Simulation summary

rubidium manganese telluride (RbMnTe₂) (I4̄m2) by LDA -> E_f -0.30 eV atom⁻¹
Cd-Nb-Au compound Cd₃NbAu₄ (P4/mmm) by PBEsol -> E_f -0.19 eV atom⁻¹
CuCdZn2O4 (P3m1) by r2SCAN -> E_f -1.20 eV atom⁻¹
Y-Cu-Zn-In compound YCuZnIn₂ (I4mm) by PET-OMat-S (machine-learned potential) -> E_f -0.30 eV atom⁻¹
Ca2FeO3Br (P4/nmm) by LDA (remark: not the ground state; doubtful: it includes the strain energy of another functional's geometry) -> E_f -2.49 eV atom⁻¹
rock-salt tin(II) sulfide (Fm3̄m) by HSE06 -> E_f -0.33 eV atom⁻¹ [lab value: SnS (Pnma): formation enthalpy -100 kJ/mol (298 K)]
titanium tin telluride (TiSn₂Te₆) (R3̄) by r2SCAN+rVV10 (remark: doubtful: it includes the strain energy of another functional's geometry) -> E_f -0.34 eV atom⁻¹
KCrOsO6 (P312) by TM (remark: doubtful: it includes the strain energy of another functional's geometry) -> E_f -1.41 eV atom⁻¹
Ag-Cu-Al-In compound AgCu₂Al₃In (Amm2) by HSE06 -> E_f 0.03 eV atom⁻¹
AgCuO2 (P21/c) by WC (remark: doubtful: it includes the strain energy of another functional's geometry) -> E_f -0.34 eV atom⁻¹
magnesium zinc selenide (Mg₃Zn₄Se₇) (R3m) by r2SCAN -> E_f -1.10 eV atom⁻¹
monoclinic indium digermanate by r2SCAN -> E_f -1.87 eV atom⁻¹
aluminium monoxycarbide (R3̄m) by r2SCAN -> E_f -1.49 eV atom⁻¹
W-Pd-Rh compound WPd₃Rh₅ (Imm2) by MS-PBEl (remark: doubtful: it includes the strain energy of another functional's geometry) -> E_f -0.10 eV atom⁻¹
TaNb₅C₃Te₆ (Cm) by r2SCAN (remark: doubtful: it includes the strain energy of another functional's geometry) -> E_f -0.60 eV atom⁻¹
beta-V2O5 (P21/m) by BEEF-vdW (remark: doubtful: it includes the strain energy of another functional's geometry) -> E_f -2.26 eV atom⁻¹ [lab value: V2O5 (Pmmn): formation enthalpy -373 kcal/mol (298 K)]